DFT results

[HSE06] Ba4P2O (Cmce), (110) surface, 16.2 Å film: computed energy band gap = 1.50 eV
[r²SCAN] In2BiTe (110) (Cmcm, #63), d_slab = 9.1 Å: computed energy band gap = 0.00 eV
[PBEsol+DMFT] V4N3 (100) (I4/mmm, #139), d_slab = 4.0 Å: computed energy band gap = 0.00 eV
[DD-RSH-CAM] Ba2HfZrSn4O14 (C2, #5): computed energy band gap = 5.49 eV